{"compound": "Sn2PtS5Se", "system": "neutral Sn vacancy (next to 5 S and 1 Se) in a sheet, 27-atom cell", "method": "EV93", "remark": "doubtful", "electron affinity [eV]": 5.1}
{"compound": "AuCuRb2Cl2Br4", "space_group": "I4/mmm", "system": "(100) slab, 3.7 Å film", "method": "HSE06 hybrid DFT", "electron affinity [eV]": 4.9}
{"compound": "BiTeS", "space_group": "C2/m", "system": "(010) slab, 4.3 Å film", "method": "HSE06 hybrid DFT", "electron affinity [eV]": 4.0}
{"compound": "InTlF3", "space_group": "C2/m", "system": "(110) slab, 4.2 Å film", "method": "DFT (PBEsol)", "electron affinity [eV]": 3.2}
{"compound": "ordered WSe0.5Te1.5", "system": "two-dimensional crystal", "method": "DFT (PBEsol)", "remark": "doubtful", "electron affinity [eV]": 3.7}
{"compound": "wurtsalt ZrZnN2", "space_group": "P3m1", "system": "(11-20) slab, 8.2 Å film", "method": "r2SCAN meta-GGA", "electron affinity [eV]": 2.0}
{"compound": "Hf3S5Te", "space_group": "P31m", "system": "two-dimensional crystal, 1 layer", "method": "r2SCAN+D3(BJ)", "electron affinity [eV]": 4.9}
{"compound": "BeRbI3", "space_group": "C2/m", "system": "(001) slab, 18.0 Å film", "method": "DFT-LDA", "electron affinity [eV]": 2.3}
{"compound": "Cd4S3Te", "space_group": "Cm", "system": "(010) surface, 4.2 Å film", "method": "HISS+SOC", "electron affinity [eV]": 3.2}
{"compound": "perovskite GaLuO3", "system": "(100) slab, 8.3 Å film", "method": "DFT (PBEsol)", "electron affinity [eV]": 3.8}
{"compound": "ZrTeS4", "space_group": "P2/m", "system": "sheet, 3 layers", "method": "r2SCAN+D3(BJ)", "electron affinity [eV]": 4.8}
{"compound": "cadmium metagermanate (CdGeO3)", "space_group": "C2/c", "system": "(001) slab, 10.5 Å film", "method": "N12-SX", "electron affinity [eV]": 4.4}